When RbSbB6O12 (R-3, #148) is calculated with r2SCAN, of the electrons alone, at long wavelengths, the optical birefringence is 0.159 and the real part of the refractive index is 1.533. We ran r2SCAN, of the electrons alone, at long wavelengths on Te6O11Cl2 (P2_1, #4) and found that its optical birefringence is 0.188 and its real part of the refractive index is 2.144.